Compound; System; Theory; Remark; Result
amorphous In-Ga oxide (In:Ga = 1:2); "hydroxyl's O at interstitial H (charge -1; with two electrons trapped on metals)"; HSE06 ΔSCF on r2SCAN geometries; "a learned potential made the glass; some sites may ionize in a larger cell; most sites include a lasting rearrangement of the glass; most sites are probably less stable than at charge +1"; site-to-site variation (1σ) in the O 1s core-level shift across 8 sites 0.48 eV
amorphous In-Zn oxide (In:Zn = 1:2); hydroxyl's O at interstitial H (charge +1); LAK ΔSCF on r2SCAN geometries; "a learned potential made the glass; some sites aren't minima in HSE06; some sites include a lasting rearrangement of the glass"; site-to-site variation (1σ) in the O 1s core-level shift across 8 sites 0.42 eV
amorphous InGaZnO4 of low density (5.53 g/cm³); O atom (of those within 4 Å) whose 1s level changes most at interstitial H (charge -1); HSE06 ΔSCF on r2SCAN geometries; "not checked against measurements; a learned potential made the glass; some sites include a lasting rearrangement of the glass; most sites probably have a lower form"; site-to-site variation (1σ) in the O 1s core-level shift across 31 sites 0.33 eV
a-InGaO (In:Ga = 3:1); O atom (of those within 4 Å) whose 1s level changes most at an O vacancy (charge +2); LAK ΔSCF on r2SCAN geometries; "not checked against measurements; a learned potential made the glass; some sites include a lasting rearrangement of the glass"; site-to-site variation (1σ) in the O 1s core-level shift across 16 sites 0.36 eV